formula; system; functional; remark; result
a-In–Ga–Zn–O with cation ratio In:Ga:Zn = 1:4:1; "O atom (bonded to 3 Ga; 2.85 Å from the defect) at an O vacancy (charge +2; the missing O was bonded to 3 Ga; nearest metals Ga at 2.4 Å, Ga at 2.8 Å, Ga at 2.9 Å, Ga at 3.2 Å and Ga at 3.3 Å)"; HSE06 on r2SCAN geometries; "such values missed their lab check; a learned potential made the glass; includes a lasting rearrangement of the glass"; quadrupole coupling C_Q of ¹⁷O 4.87 MHz
amorphous Ga-Zn-O with Ga:Zn = 2:1; "O atom (bonded to 3 Ga; 2.83 Å from the defect) at an O vacancy holding two H (charge +2; as one H on metal and a hydroxyl; the missing O was bonded to 2 Ga and 1 Zn; nearest metals Ga at 1.7 Å, Zn at 2.0 Å, Ga at 2.5 Å, Zn at 2.9 Å and Ga at 3.1 Å)"; LAK on r2SCAN geometries; "such values missed their lab check; a learned potential made the glass; includes a lasting rearrangement of the glass"; quadrupole coupling C_Q of ¹⁷O 4.83 MHz
amorphous Ga-Zn oxide (Ga:Zn = 1:1); "O atom (bonded to 1 Ga and 3 Zn; 3.63 Å from the defect) at an O vacancy holding one H (charge -1; as H on metal; the missing O was bonded to 2 Ga and 2 Zn; nearest metals Ga at 1.1 Å, Ga at 1.7 Å, Zn at 2.3 Å, Zn at 2.4 Å and Zn at 3.5 Å)"; r²SCAN; "such values missed their lab check; a learned potential made the glass; metals trap two of the electrons; the sign means little, as η is near 1"; "quadrupole coupling C_Q of ¹⁷O -2.38 MHz; field-gradient asymmetry η 0.95"
non-crystalline In2O3; "O atom (bonded to 4 In; 3.08 Å from the defect) at an O vacancy (charge 0; the missing O was bonded to 4 In; nearest metals In at 2.0 Å, In at 2.1 Å, In at 2.3 Å, In at 2.8 Å and In at 3.4 Å)"; LAK on r2SCAN geometries; "such values missed their lab check; a learned potential made the glass; the structure isn't a minimum in HSE06; it may ionize in a larger cell"; quadrupole coupling C_Q of ¹⁷O -1.35 MHz
amorphous In-Zn-O with In:Zn = 1:1; "O atom (bonded to 1 In and 3 Zn; 2.73 Å from the defect) at an O vacancy (charge +2; the missing O was bonded to 2 In and 2 Zn; nearest metals Zn at 2.4 Å, In at 2.5 Å, Zn at 2.7 Å, In at 2.8 Å and Zn at 2.9 Å)"; LAK on r2SCAN geometries; "such values missed their lab check; a learned potential made the glass"; quadrupole coupling C_Q of ¹⁷O -2.32 MHz
amorphous In-Ga-Zn oxide (In:Ga:Zn = 1:1:2); "O atom (bonded to 1 Ga and 3 Zn; to 1 Ga and 2 Zn without the defect; 2.44 Å from the defect) at an O vacancy with one H 2.4 Å away (charge -1; as H on metal; the missing O was bonded to 1 In, 1 Ga and 2 Zn; the metals nearest to the vacant site are Zn at 1.5 Å, Zn at 1.6 Å, In at 2.0 Å, Ga at 3.0 Å and Ga at 3.6 Å)"; LAK on r2SCAN geometries; "such values missed their lab check; a learned potential made the glass; it may ionize in a larger cell; metals trap two of the electrons, and in HSE06 such forms are almost never as stable as charge +1; includes a lasting rearrangement of the glass"; quadrupole coupling C_Q of ¹⁷O 2.59 MHz
amorphous In-Zn-O with In:Zn = 2:1; "O atom (bonded to 2 In and 2 Zn; 3.09 Å from the defect) at interstitial H (charge -1; as H on metal; nearest metals In at 2.0 Å, In at 2.1 Å, In at 2.8 Å, In at 3.0 Å and Zn at 3.0 Å)"; HSE06 on r2SCAN geometries; "such values missed their lab check; a learned potential made the glass; usually not the lowest form at this charge; includes a lasting rearrangement of the glass"; quadrupole coupling C_Q of ¹⁷O 2.34 MHz
amorphous In-Zn-O with In:Zn = 5:1; O atom (bonded to 4 In at 2.11 to 2.44 Å), non-defective cell, melt-quench realization 4; r2SCAN with semicore states; "such values missed their lab check; a learned potential made the glass"; quadrupole coupling C_Q of ¹⁷O 2.09 MHz
amorphous In-Zn oxide (In:Zn = 1:3); "O atom (bonded to 4 Zn; 2.84 Å from the defect) at an O vacancy with one H 3.2 Å away (charge -1; as H on metal; the missing O was bonded to 4 Zn; the metals nearest to the vacant site are Zn at 1.5 Å, Zn at 1.6 Å, Zn at 2.0 Å, Zn at 2.7 Å and Zn at 3.2 Å)"; HSE06 on r2SCAN geometries; "such values missed their lab check; a learned potential made the glass; it may ionize in a larger cell; metals trap two of the electrons, and in HSE06 such forms are almost never as stable as charge +1; the sign means little, as η is near 1"; quadrupole coupling C_Q of ¹⁷O -2.20 MHz
amorphous In-Ga-Zn oxide (In:Ga:Zn = 3:1:1); "O atom (bonded to 3 In and 1 Ga; 2.68 Å from the defect) at an O vacancy holding two H (charge 0; as two H on metals; the missing O was bonded to 4 In; nearest metals In at 2.1 Å, In at 2.2 Å, In at 2.4 Å, In at 2.6 Å and In at 3.8 Å)"; HSE06 on r2SCAN geometries; "such values missed their lab check; a learned potential made the glass; the structure isn't a minimum in HSE06"; quadrupole coupling C_Q of ¹⁷O -3.43 MHz
amorphous In-Zn-O with In:Zn = 1:5; "O atom (bonded to 2 In and 2 Zn; 3.66 Å from the defect) at interstitial H (charge +1; as a hydroxyl; nearest metals Zn at 2.3 Å, Zn at 2.4 Å, Zn at 2.8 Å, Zn at 2.8 Å and Zn at 2.8 Å)"; LAK on r2SCAN geometries; "such values missed their lab check; a learned potential made the glass"; quadrupole coupling C_Q of ¹⁷O -1.78 MHz
amorphous Ga-Zn oxide (Ga:Zn = 5:1); "O atom (bonded to 3 Ga; 2.35 Å from the defect) at interstitial H (charge -1; as H on metal; nearest metals Ga at 1.6 Å, Ga at 2.3 Å, Ga at 2.6 Å, Ga at 3.0 Å and Ga at 3.2 Å)"; HSE06 on r2SCAN geometries; "such values missed their lab check; a learned potential made the glass; usually not the lowest form at this charge"; quadrupole coupling C_Q of ¹⁷O 5.68 MHz